Calculated properties

When hydrogen interstitial near the interface between orthorhombic HfO$_2$(100) and amorphous Al$_2$O$_3$ (at a depth of 6.3 Å inside orthorhombic HfO$_2$ measured from interface 2, with 1 O bond(s) in the +1 charge state and 2 Hf bond(s) in the -1 charge state) is calculated with HISS (remark: one site in one model; a metastable level in HSE06; the H stays a proton, with its electrons on the stack's own atoms; the same calculation in HSE06 missed its lab check), the E(0/-1) − E$_v$, orthorhombic HfO$_2$ is 2.88 eV. We ran HSE on an O vacancy in the interfacial region of orthorhombic HfO$_2$(100) on amorphous SiO$_2$ (0.7 Å deep in the o-phase HfO$_2$, relative to interface 1) (remark: one site in one model; the defect moves or rebonds away from this site; this method missed its lab check) and found that its E(+2/0) − E$_v$, orthorhombic HfO$_2$ is 5.26 eV.